Simulation summary

crystal	space group	case	functional	remark	result
CH3Cl	No. 14	-	LDA	doubtful: it includes the strain energy of another functional's geometry	heat of formation -0.33 eV atom⁻¹
TaV5Rh2	No. 115	-1% biaxial strain parallel to (001)	r2SCAN	-	volume per atom 13.9 A^3/atom
Mg5RhCu	No. 123	keeping the Mg5RhAg lattice	PBEsol	-	K_0 51 GPa
In2BiTe	P4/mmm	-	HSE06	-	K_0 48 GPa
ordered NbW0.5Mo0.5Co4	No. 156	-	r2SCAN+rVV10	doubtful: a missing or small moment may come from starting with too little spin, or none	density of states within about 0.4 eV of the Fermi energy 1.431 states/eV per atom
Sn3PtS7Te	No. 160	uniaxial [0001] strain of +1%	HSE06	-	average transverse strain -0.255 %
Hg7S2Te5	No. 160	-	LDA	doubtful: it includes the strain energy of another functional's geometry	heat of formation -0.07 eV atom⁻¹
InAl5N6	No. 156	-	HSE06@PBE	-	theoretical E_g (direct) 2.620 eV
C10H8Br2Fe	No. 4	at 2 GPa	r2SCAN+D3(BJ)	-	theoretical band gap 3.11 eV
Co3Au3Sn2	Pm	-	PBEsol	-	theoretical band gap 0.00 eV
Sr6ZnIn	No. 65	-	SevenNet-l3i5 (machine-learned potential)	-	wavenumber of the lowest-lying optical phonon at the Brillouin zone centre (negative if imaginary) 41.17 1/cm
C4H9PO4Te	No. 7	-	DD-r2SCANH	-	theoretical E_g (direct) 5.880 eV